Computed values

With r2SCAN+rVV10, we obtain for a stack of two identically oriented WS2 monolayers gliding from the AbA BcB to the AbA CaC arrangement (layers pressed together at 8 GPa, registry given from bottom to top, anions as capital letters) (remark: not checked against measurements) a lattice constant (fixed at the monolayer value) of 3.173 angstrom, a Δ(V_vac,top − V_vac,bottom) of 283.8 mV, a 2D ferroelectric polarization (half the magnitude of the out-of-plane dipole change per area on switching) of 1.256 pC/m, an energy barrier for interlayer sliding of 54.44 meV per unit cell, an area-normalised energy barrier to interlayer sliding of 6.242 meV/Å^2 and a peak interlayer shear stress τ_max of 1702 MPa.
With optB86b-vdW, we obtain for a 5-layer stack of MoS2 in AbA BcB CbC BcB AbA stacking (stacking listed bottom to top, anions in uppercase) (remark: not checked against measurements) a lattice constant (fixed at the monolayer value) of 3.161 angstrom, a binding energy per interface between layers of 25.29 meV/Å^2, an electrostatic potential difference (vacuum above minus vacuum below) of 0.0 mV and an out-of-plane 2D polarisation (positive upwards) of 0.000 pC/m.